First-principles data

According to PBEsol+U, AlB2-type erbium disilicide (remark: not the ground state; doubtful: the run may have ended in a false, metastable or unconverged electronic or spin state) has a density of states within about 0.2 eV of the Fermi energy of 0.644 states/eV per atom, a ⟨vF⟩ of 2.910 10⁵ m/s, a spin polarisation in the vicinity of the Fermi level of -38.07 % and a largest local magnetic moment (spin contribution) of 2.187 μB.
At the MACE-MPA-0+D3(BJ) (machine-learned potential) level, tin dioxide (SnO₂) [P6₃22] shows a max. Γ phonon freq. (computed cell) of 825.2 1/cm.
At the PET-OMat-S (machine-learned potential) level, AgCuGa₂O₄ [P6̄m2] (under biaxial strain of -3.6% in the (0001) plane) (remark: without LO-TO splitting) shows a highest-frequency Γ mode without LO–TO splitting of 712 1/cm.
According to r²SCAN, IrPTe [P2₁3] has a calculated bandgap of 1.11 eV.